First-principles data

According to HSE06, a niobium–barium defect pair (Nb_Hf–Ba_Hf) in monoclinic HfO2 (charge -2, spin 1/2, about C1 symmetry, nucleus: O with 1 Nb at 2.06 Å and 2 Hf at 2.07 to 2.13 Å, 2.06 Å from the atom with the most spin) has an isotropic hyperfine parameter a for ¹⁷O of 3.17 MHz, an anisotropic ¹⁷O hyperfine coupling constant b (A∥ = a + 2b) of -3.82 MHz, a ¹⁷O nuclear quadrupole coupling e²Qq/h of 2.02 MHz, an EFG asymmetry parameter η of 0.77, a spin-up minus spin-down electron count in the atom's Voronoi cell of 0.034 electrons and a l = 1 component of the spin population in the atom's PAW sphere of 0.006 electrons.